DFT results

Compound & Case & Method & Remark & Result \\
\hline
F-terminated amorphous Al$_2$O$_3$ (7.2 F nm⁻²) & F atom (bonded to Al of the surface) of intact adsorbed NF3, coverage 0.90 per nm² & PBEsol ΔSCF on r2SCAN+rVV10 geometries & its lab check passed, but had no case like this; one small patch, and a learned potential made the glass; the surface is metastable, as it has a lower form; partly dissociated, with a bond stretched by over 18%; at best metastable, as a reacted form is lower; less sure, as electrons probably drifted into a level that the hole pulls down & F 1s XPS peak position on a binding-energy scale zeroed at the adsorbate-free surface's vacuum level and calibrated with one measured line 692.63 eV \\
Ru(0001), with a quarter layer of O in hcp hollows (2×2) & F atom (in F3S, which has no bond to the surface; bonded to S; one of 3 alike) of reacted SF6 (split into F3S (with no bond to the surface) and 3 × F (on Ru)), coverage 0.99 per nm² & r2SCAN ΔSCF on r2SCAN+rVV10 geometries & its lab check passed, but had no case like this; other products may be lower; a charge-transfer final state, so the main line may lie higher & E$_B$(F 1s) (E$_F$ = 0, calibrated to one experimental line) 687.06 eV \\
clean MgO(100) surface & F atom (bonded to Mg of the surface) of reacted CF2 (split into CO (with O from the slab, on Mg) and 2 × F (on Mg)), coverage 0.71 per nm² & r2SCAN ΔSCF on r2SCAN+rVV10 geometries & its lab check passed, but had no case like this; other products may be lower & F 1s XPS peak position on a binding-energy scale zeroed at the adsorbate-free surface's vacuum level and calibrated with one measured line 686.89 eV \\
clean RuAl(110) surface & F atom (bonded to Ta, and to Ru of the surface; one of 2 alike) of intact adsorbed TaF5, coverage 1.00 per nm² & RPBE ΔSCF on r2SCAN+rVV10 geometries & its lab check passed, but had no case like this & E$_B$(F 1s) (E$_F$ = 0, calibrated to one experimental line) 684.30 eV \\